compound, space group, theory, longitudinal speed of sound in a polycrystal [km/s], transverse speed of sound in a polycrystal [km/s], elastic Debye temperature [K]
Cs2Rh2NiS4, "Fmmm, orthorhombic", DFT (PBEsol), 2.742, 1.392, 159.8
B3 MgS, -, PBEsol0, 6.506, 3.087, 367.7
SrCaYAgSe4, "P2/m, monoclinic", DFT (PBEsol), 4.212, 2.246, 254.3
TaNbC, "Pmc2_1, orthorhombic", DFT (PBEsol), 6.221, 3.503, 485.2